formula	symmetry	system	theory	remark	result
LuHOS	P2₁/m, #11	-	SevenNet-l3i5 (machine-learned potential)	-	E_f -2.05 eV per atom
SrSiV2O8	P-3	(10-10) surface, 9.2 Å film	BEEF-vdW	doubtful: it includes the strain energy of another functional's geometry	specific surface energy 0.71 J/m^2